Simulation summary

With PET-MAD-S 1.6 (machine-learned potential), we obtain for MgCd2ZnS4 [P-42m] a lowest Γ-point phonon frequency excluding acoustic modes (imaginary reported as negative) of 57.14 cm-1.

With r2SCAN, we obtain for In4NAs3 [Pmm2] (under biaxial strain of +0.75% in the (001) plane) an a-axis length of 4.146 Å, a b-axis length of 8.389 Å, a lattice parameter c of 5.705 Å, a crystal density of 5.842 g/cm^3, a mean nearest-neighbor separation of 2.417 Å and a shortest center-to-vertex distance in the In coordination polyhedron of 2.202 Å.